Calculations on Li substituting for Pt in Pt3Al (space group Pm-3m) (1 in 24) with DFT (r2SCAN) yield a substitution energy of -0.53 eV. Calculations on the point defect Si_Ge in hexagonal Mg3PtAl3Ge2 (space group P-62m, no. 189) (1 in 6) with MS-PBEl (remark: doubtful) yield a density of states within about 0.4 eV of the Fermi level of 0.234 states/eV per atom. Calculations on the (111) face of L12 CrPt3 (8.9 Å film) with MVS (remark: doubtful) yield a density of states within about 0.2 eV of the Fermi level of 1.222 states/eV per atom. Calculations on the point defect Sb_Se in cubic Cu3AsSe4 (space group P-43m, no. 215) (1 in 16) with DFT (r2SCAN) yield a lattice constant a of 5.580 Å, a mean distance from the doped site to its 4 nearest neighbours of 2.560 Å and a change in volume per atom of 1.216 %. Calculations on the point defect Sb_Rh in tetragonal NbRh (space group P4/mmm, no. 123) (1 in 16) with DFT (PBEsol) yield a lattice constant a of 2.819 Å, a lattice constant c of 3.906 Å, a mean distance from the doped site to its 12 nearest neighbours of 2.878 Å and a change in volume per atom of 1.237 %. With r2SCAN+rVV10, we obtain for the point defect P_N (site 1 of 6) in trigonal Sc4InAlN6 (space group P3m1, no. 156) (1 in 24) a theoretical widest gap near the Fermi level of 0.547 eV and a theoretical gap between filled and empty levels of 0.547 eV. With BEEF-vdW, we obtain for the (010) face of monoclinic CaLa2HfO6 (space group P2_1/c, no. 14) (6.0 Å film) an electron affinity of 2.64 eV. With MACE-MPA-0 (machine-learned potential), we obtain for the point defect v_Zn^0 (site 2 of 3) in tetragonal ordered Mg0.25Zn0.75Cu (space group P4/mmm, no. 123) (32-atom cell, from the pure elements) a defect formation energy of 1.54 eV. Calculations on the point defect v_Br^0 in tetragonal ordered Rb0.5K0.5Br0.5I0.5 (space group P4/mmm, no. 123) (32-atom cell, from the pure elements) with DFT (r2SCAN) (remark: doubtful: it includes the strain energy of another functional's geometry) yield a defect formation energy of 4.49 eV. With hybrid DFT (HSE06), we obtain for Ga substituting for Si (site 6 of 7) in Si7C3Ge4 (space group P1) (1 in 14) a density of states within about 0.4 eV of the Fermi level of 0.060 states/eV per atom. Calculations on the point defect Ag_Au (14-fold site) in rhombohedral LaScAu4In2 (space group R-3m, no. 166) (1 in 16) with DFT (PBEsol) yield a substitution energy of 0.50 eV. Calculations on a neutral Ir vacancy in Ir2ZnAl (space group P4/mmm) (32-atom cell) with TM yield a density of states within about 0.4 eV of the Fermi level of 0.346 states/eV per atom. Calculations on the (110) surface of Y2PdGa (space group P4/mmm) (7.4 Å film) with WC yield a theoretical band gap of 0.00 eV. Calculations on orthorhombic HfZr2Tl6Ga3 (space group Fmmm, no. 69) with DFT (PBEsol) yield a bulk modulus of 85 GPa. Calculations on the point defect v_Sc^0 (next to 4 Pt, 5 Sc and 3 Sn) in monoclinic Sc2PtSn (space group P2_1/m, no. 11) (32-atom cell) with DFT (r2SCAN) yield a mean outward shift of the defect site's first shell of neighbours of -0.069 Å and a largest shift of a host atom of 0.261 Å. Calculations on the point defect v_Tc^0 in B20 TcSi (32-atom cell, Tc-rich) with PET-MAD-S 1.6 (machine-learned potential) yield a defect formation energy of 1.79 eV.